DFT results

crystal; space group; case; functional; remark; ρ₀λ product along a (constant mean free path approximation) [×10⁻¹⁶ Ω m²]; ρ₀λ product along c (constant mean free path approximation) [×10⁻¹⁶ Ω m²]; ρ×λ figure of merit (constant mean free path, from the isotropic average of the conductivity tensor) [×10⁻¹⁶ Ω m²]
VRh; P4/mmm; r2SCAN structure; r2SCAN + SOC; the lattice has imaginary phonons at 295 K in one or more functionals; 5.02; 5.78; 5.25
MoNiP; P-62m; r2SCAN structure; r2SCAN + SOC; -; 16.2; 17.9; 16.8